N2O on clean Ge(100)-p(2×2) with buckled dimers, molecularly adsorbed at 0.78 per nm²
functional: r2SCAN+rVV10
remark: at best metastable, as a reacted form is lower in r2SCAN+rVV10
shortest nonbonded distance from adsorbate N to surface Ge: 2.94 Å
largest change in N-O bond length on adsorption: -0.003 Å
largest change in N-N bond length on adsorption: 0.002 Å